DFT results

Sr2Pb in Pnma
functional: HSE06 hybrid DFT
calculated smallest direct gap: 0.26 eV
calculated fundamental gap including spin–orbit effects: 0.10 eV

Nb2O5 in C2, monoclinic
functional: HSE06 hybrid DFT
calculated smallest direct gap: 3.90 eV
calculated fundamental gap including spin–orbit effects: 3.28 eV
experiment: Nb2O5 (amorphous): band gap 3.4 eV; Nb2O5 (orthorhombic, Pbam): band gap 3.5 eV